Calculated properties

crystal, space group, case, theory, remark, result
CoGe2, I4/mcm, "(101)-oriented surface, t_film = 3.8 Å", DFT (LDA), -, density of states within about 0.2 eV of the Fermi energy 0.834 states/eV per atom
SrMgPdSi2, I-4m2, "neutral Pd vacancy, 25-atom cell", hybrid DFT (HSE06), -, density of states within about 0.4 eV of the Fermi energy 0.259 states/eV per atom
Sr2Zn3Ga4Ge, P-4m2, "Ge_Zn^0 center (4-fold site), 30-atom host supercell", DFT (r2SCAN), -, average displacement of first-nearest-neighbor atoms away from the defect site 0.035 Å; maximum change in position of a host atom 0.111 Å
Ca3Pd4Sn2, C2/m, "(010)-oriented surface, t_film = 4.5 Å", HISS, doubtful, density of states within about 0.2 eV of the Fermi energy 0.308 states/eV per atom
Na2Li2HfO4, C2/m, "(001) surface, 6.1 Å film", DFT-PBEsol, -, specific surface energy 0.5 J/m²
Ga3Al3As2Sb4, Pmm2, "C substituting for As, 1 in 8", hybrid DFT (HSE06), -, calculated width of the largest electronic gap close to E_F 0.609 eV; calculated ε(lowest unoccupied) − ε(highest occupied) 0.000 eV
TiIrCoSi, F-43m, -, WC, not the ground state, largest single-site spin moment (m_max) 1.469 μ_B
Ta2Zn3Al3, Pmmm, -, HISS, -, density of states within about 0.4 eV of the Fermi energy 0.229 states/eV per atom